[HSE06 ΔSCF on r2SCAN+rVV10 geometries] clean m-ZrO2(-111), surface Zr atom (bonded to 6 O, and to N of the adsorbate; 0.8 Å below the adsorbate-free surface's top heavy atom) beside intact adsorbed SiMe3(NHSiMe3), θ = 0.75 nm⁻² (remark: its lab check passed, but had no case like this; at best metastable, as a reacted form is lower; less sure for a transition metal in a compound): XPS chemical shift of Zr 3d5/2 from the substrate component = -0.08 eV
[HSE06 ΔSCF on r2SCAN+rVV10 geometries] (101) surface of α-cristobalite SiO2 with a single-silanol density of 4.9 nm⁻², Zr atom (bonded to 4 I, and to O of the surface) of intact adsorbed ZrI4, θ = 0.61 nm⁻² (remark: not checked against measurements; less sure for a transition metal in a compound): ΔBE(Zr 3d5/2) vs. gas-phase ZrI4 (reference Zr bonded to 4 I) = -0.63 eV